DFT results

Calculations on H-terminated Si(100)-(2×1), one H per dimer atom, after substituting I for 3.4 H per nm² (1.18 nm² surface cell) with r2SCAN+rVV10 yield a number of severed backbonds in the slab cell of 0.0.

With r2SCAN+rVV10, we obtain for F-substituted β-Si₃N₄(101̄0) (1.5 N nm⁻² removed from the bare surface, 3 F added per N removed) (1.32 nm² surface cell) (remark: a rebuilt layer, which a real surface needn't reach) a number of severed backbonds in the slab cell of 3.

With r2SCAN+rVV10, we obtain for restructured a-Al₂O₃ with F after adsorption of 7.2 HF molecules per nm² (1.11 nm² surface cell) (remark: a rebuilt layer, which a real surface needn't reach; one patch of a glass that a learned potential made) a number of severed backbonds in the slab cell of 9.

With r2SCAN+rVV10, we obtain for aluminum (111) surface, bare before adsorption, with 7.3 × 10¹⁴ I atoms/cm² adsorbed (0.83 nm² surface cell) (remark: a rebuilt layer, which a real surface needn't reach) a number of severed backbonds in the slab cell of 9.